First-principles data

In-Zn-O in the amorphous phase (In:Zn at. ratio 2:1), O atom (bonded to 3 In at 2.03 to 2.13 Å), no defects, quench #6; HSE06 on r2SCAN geometries (remark: such values missed their lab check; a learned potential made the glass); C_Q(¹⁷O) 5.17 MHz
amorphous In-Ga-Zn oxide (In:Ga:Zn = 2:3:1), O atom (bonded to 1 In and 2 Ga; 1.66 Å from the defect) at an O vacancy with one H 5.5 Å away (charge +1; as H on metal; the missing O was bonded to 1 In and 2 Ga; the metals nearest to the vacant site are Ga at 1.8 Å, Ga at 2.1 Å, In at 2.3 Å, Ga at 2.8 Å and Ga at 3.3 Å); LAK on r2SCAN geometries (remark: such values missed their lab check; a learned potential made the glass); C_Q(¹⁷O) 5.43 MHz